## orthorhombic RbCsSbF5 [Amm2, No. 38], (100) plane strained biaxially by +1.6%
r2SCAN results
static relative permittivity: 7

## KAgTe [P4/nmm]
PBEsol results
remark: doubtful
static relative permittivity: 12

## orthorhombic KBr [Cmcm, No. 63]
r2SCAN results
static relative permittivity: 4
measured: KBr (Fm-3m): static permittivity 4.8

## cubic PtN2 [Pa-3, No. 205]
r²SCAN+D3(BJ)-ATM results
static relative permittivity: 19

## monoclinic K2HOCl [P2_1/m, No. 11], +1% uniaxial strain parallel to [001]
r2SCAN results
static relative permittivity: 6

## orthorhombic SrGeO2 [Pmmn, No. 59]
r2SCAN results
static relative permittivity: 7

## tetragonal ordered SrS0.8Te0.2 [I4/m, No. 87]
PBEsol results
static relative permittivity: 13

## rhombohedral Zn3Be2S5 [R3m, No. 160]
PBEsol results
static relative permittivity: 8

## rhombohedral Ga2Zn3Se6 [R3, No. 146], -1% uniaxial strain parallel to [0001]
PBEsol results
remark: doubtful
static relative permittivity: 11

## trigonal PdLiKCl6 [P312, No. 149], (11-20) plane strained biaxially by -1.6%
r2SCAN results
static relative permittivity: 6

## tetragonal SnGe2SiSe8 [P-4, No. 81]
PBEsol results
static relative permittivity: 12

## Ga2Al2PAs3 [Fmm2], -0.75% biaxial strain in the (001) plane
r²SCAN+D4 results
static relative permittivity: 11